Computed values

non-crystalline InGaZnO4, O atom (of a hydroxyl; neighbours Zn at 1.96 Å (which has 4 O), Zn at 2.14 Å (5 O), Ga at 2.30 Å (6 O); H at 0.983 Å; 0.98 Å from the defect) at interstitial H (charge +1; as a hydroxyl; nearest metals Ga at 2.5 Å, Zn at 2.5 Å, Zn at 2.7 Å, Ga at 2.8 Å and Ga at 3.0 Å), spectral broadening 1 eV, measured ZnO peak used as the energy calibration standard by LAK with a full core hole on r2SCAN geometries (remark: such values missed their lab check; a learned potential made the glass; includes a lasting rearrangement of the glass) => O K-edge absorption onset at a cross section of 0.25 Mb 533.59 eV, centroid energy of the O K-edge absorption spectrum between 528 and 548 eV 539.47 eV, energy of the 1st of 2 peaks in the oxygen K-edge X-ray absorption spectrum 536.5 eV, O K-edge photoabsorption peak location (no. 2 of 2) 538.8 eV
the reaction Ni(CH2CHCH2)(Cp)* → Ni(Cp)* + CH2CHCH2* on Al/Ni-terminated NiAl(110) by rev-vdW-DF2 (remark: DFT didn't follow the whole path) => length of the breaking Ni-C bond in the transition state 1.94 Å, magnitude of the imaginary frequency at the transition state in the rigid-slab approximation 104 1/cm, q_Bader(ads) at the TS -0.41 e, ZPE correction to Ea,fwd -0.10 eV
reaction TeCl2(g) → TeCl(g) + Cl(g) by B2GP-PLYP-D3(BJ)//ωB97X-D3(BJ) (remark: not checked against measurements) => bond dissociation energy at 0 K 2.46 eV
interstitial Sn atom in sp²-bonded a-BN, defect charge 0, energetically preferred site of each cell, arithmetic mean over cells by HSE06 on r2SCAN geometries (remark: not checked against measurements; the glass is a bond-switching model; the guest binds to a flaw of the glass in some cells; an electronic state is unsure; the glass settled further in some cells) => solution energy relative to a free Sn atom -2.22 eV
[Hf(C6H5O2)(OH)(H2O)5]²⁺ dissolved in water, dodecahedral, singlet, ligand bound by 1 phenolic O and 1 phenolic OH, protonated at coordinated phenolic O; ligand, in any protonation state: catecholate by ωB97M-V/SMD//B3LYP-D4 with no outer waters => IAO net charge q(Hf) 1.76 e, intrinsic atomic orbital charge on the catecholate ligand -0.36 e, mean q_IAO per H₂O ligand 0.21 e, net IAO charge on coordinated hydroxide -0.45 e, most positive IAO partial charge among the hydrogen atoms 0.446 e
RhF adsorbed on Rh(111) precovered with 23.8 B per nm², 1.01 nm² cell by rev-vdW-DF2 (remark: the surface itself rearranges; a bond is so stretched that an adsorbate may be little more than its pieces; the layer rearranges into a lower form than its reference; the layer has a lower arrangement that the search missed) => sum of net atomic Bader charges over the adsorbate -0.91 e, work function change upon adsorption, ΔΦ -0.08 eV, highest harmonic vibrational frequency of the adsorbate 591 1/cm
C (Fd-3m, cubic), (111) coherent twin boundary, periodic images 35 Å apart by r2SCAN (remark: not checked against measurements; a shift away from the gap comes only from the repetition) => calculated band gap reduction -0.031 eV, ΔEv relative to the perfect crystal 0.019 eV, conduction band offset relative to the perfect crystal (positive upward) 0.050 eV
gaseous Ti(OH)4, name: tetrahydroxotitanium by ωB97M-V//ωB97X-D3(BJ) => Ti 3d contribution to the orbital occupied by the extra electron at the optimized anion geometry 79 %, O 2p contribution to the orbital occupied by the extra electron at the optimized anion geometry 6 %, weight of the relaxed anion's excess-electron orbital outside the span of the occupied free-atom shells 10 %, root-mean-square radius of the excess electron's orbital at the optimized anion geometry 1.1 Å
ZrO2 + 3.12 at.% Ba (cation basis), orthorhombic Pbca, antipolar, with 1.56% of O sites empty to balance the dopant charge, fully relaxed, single Zr31BaO63 SQS by r2SCAN+rVV10 (remark: not checked against measurements) => energy relative to the polar orthorhombic Pca2_1 phase -14.2 meV per formula unit
hydrolytic cleavage of the gallium–arsenic bond of the GaAs model compound Ga(OH)2(H2O)-AsH2 by H3O⁺ in aqueous acid, 6 more waters included explicitly, 1 mol dm⁻³ etchant, proceeds by hydrolysis by ωB97M-V/C-PCM//B3LYP-D4 (remark: this method missed its lab check; in ωB97M-V/SMD it lies below a neighboring minimum, so is no barrier from that side; includes the metal's uptake of water; the metal may hold too few waters) => ΔG_TS2 relative to the free reactants (Ga-As breaking, T = 25 °C) 3.5 kJ/mol
BN/Ru(0001) by RPBE//rev-vdW-DF2 (remark: the same calculation in rev-vdW-DF2 missed its lab check) => reaction energy to form it from the gases BH3, NH3 and H2 -0.52 eV
Ti (P6_3/mmc, hexagonal), edge dislocation with b = 1/3⟨11-20⟩ and a prismatic glide plane, 1/3⟨11-20⟩ dislocation on (1-100), line parallel to [0001], dipole separation 23 Å under periodic boundary conditions by PBEsol (remark: not checked against measurements) => lowest Voronoi volume change per atom with respect to the bulk, dislocation core -4.4 %, maximum change in atomic Voronoi volume relative to bulk at the dislocation core 10.2 %, edge-component core width (25%–75% of the slip) 10.8 Å
surface reaction CHCHCHCHC(a) → CCHCHCHC(a) + H(a) on the Si termination of hexagonal MoSi2(10-11) by harmonic transition-state theory on r2SCAN+rVV10//rev-vdW-DF2 (remark: the same calculation in rev-vdW-DF2 missed its lab check on barriers) => log10 of the forward rate coefficient in s⁻¹ at 200 °C -5.1, log10 of the forward rate coefficient in s⁻¹ at 300 °C -1.8, log10 of the forward rate coefficient in s⁻¹ at 400 °C 0.5, log10(k_rev/s⁻¹) at 300 °C, per site at unit coverages -0.8
monoclinic HfO2, substitutional Re impurity at the Hf site (ReHf), spin state with total moment 2 μB for defect charge -1 and 3 μB for defect charge -2 by HSE06 (remark: one charge is never the lowest (negative U); the spin is unsure) => configuration-coordinate difference ΔQ between the q = -1 and q = -2 equilibrium geometries 13.26 amu^½ Å, largest atomic displacement between the -1 and -2 charge states 0.90 Å
zircon-type HfSiO4, Si on the Hf site (SiHf), charge +2, spin 1, about C1 symmetry, nucleus: Hf with 8 O at 2.05 to 2.56 Å, 4.07 Å from the atom with the most spin by r2SCAN on HSE06 geometries (remark: a lower, rearranged state exists) => Voronoi spin population of the atom -0.011 electrons
amorphous oxide of In and Zn in the atomic ratio 1:3, In atom (with a share of the trapped electrons; neighbours O at 2.10, 2.10, 2.11 and 2.11 Å; nearest metal Zn at 2.95 Å; 2.48 Å from the defect) at an O vacancy (charge 0; the missing O was bonded to 2 In and 2 Zn; nearest metals In at 1.7 Å, Zn at 2.3 Å, In at 2.5 Å, Zn at 2.6 Å and Zn at 3.1 Å) by HSE06 on r2SCAN geometries (remark: such values missed their lab check, which had only other elements; a learned potential made the glass; it may ionize in a larger cell; includes a lasting rearrangement of the glass) => ¹¹⁵In nuclear quadrupole coupling constant (C_Q) 161 MHz, quadrupolar asymmetry parameter ηQ 0.85
surface reaction SiFCH3(a) → CH3(a) + SiF(a) on Si-terminated MnP-structured RhSi(011) (axes b < a < c) by r2SCAN+rVV10//rev-vdW-DF2 (remark: the same calculation in rev-vdW-DF2 missed its lab check) => forward barrier Ea,fwd, referenced to the adsorbed reactant 0.95 eV
Ba-doped monoclinic Hf0.5Zr0.5O2 (P21/c) with Ba on 3.12% of cation sites and charge-compensating vacancies on 1.56% of O sites, fully relaxed, single Zr16Hf15BaO63 SQS by r2SCAN (remark: not checked against measurements) => smallest pseudocubic lattice constant 5.135 Å, length of the middle pseudocubic axis 5.233 Å, longest pseudocubic lattice constant 5.317 Å
baddeleyite (ZrO2), substitutional F impurity at the O site (FO), charge 0, spin 1/2, on the O site with 3 Zr at a mean 2.09 Å, about C1 symmetry, nucleus: Zr with 7 O at 2.06 to 2.25 Å, 3.41 Å from the atom with the most spin by PBEsol on HSE06 geometries (remark: not checked against measurements) => CQ(⁹¹Zr) -26.0 MHz
dissociative attachment process e + ReOCl3 → O⁻ + ReCl3 in the gas phase by CCSD(T)//ωB97X-D3(BJ) (remark: not checked against measurements; some of this molecule's thresholds have a large triples correction) => thermodynamic threshold energy at 0 K 4.90 eV
HF2⁻-induced Si–Si bond breaking in SiH(OSiH3)(SiH3)–SiH3 in water (cluster model for native silicon oxide), plus 3 explicit H2O, etchant conc. 1 M, proceeding associatively by ωB97M-V/C-PCM//B3LYP-D4 (remark: this method missed its lab check; the change with temperature is unreliable; rough, as its top isn't a saddle) => log10 of the pseudo-first-order Eyring rate constant per bond in s⁻¹ at 80 °C and 1 mol/L etchant -1.0
a-SiO2 (4.1 OH/nm²), reaction O-H* + PH2(tBu) → O-PH(tBu)* + H2 (PH2(tBu) = (tert-butyl)phosphine), supercell area of 1.45 nm² by r2SCAN+rVV10 (remark: not checked against measurements; one patch of a glass that a learned potential made; the slab has a lower form) => reaction energy to the adsorbed products, relative to the separated reactants -0.45 eV, reaction energy between isolated reactants and isolated products -0.39 eV, byproduct desorption energy, E_des 0.07 eV
scandium-doped wurtzite GaN (16.7% of cation sites) with dopants filling consecutive basal planes in turn, σ = 0, Ga40Sc8N48 supercell by PBEsol => a-axis length 3.230 Å, c-axis lattice constant 5.236 Å
rock-salt MgO with 2 Be for Mg in 16 formula units, one quasi-random cell, (111) film clamped to the lattice of NbN, space group P1, pseudocubic axes a ≤ b ≤ c by PBEsol (remark: not checked against measurements) => unit-cell dimension a 4.285 Å, length of lattice vector b 4.291 Å, c lattice parameter 4.330 Å, volume per f.u. 19.85 Å3, maximum lattice angle deviation from 90° 3.0 °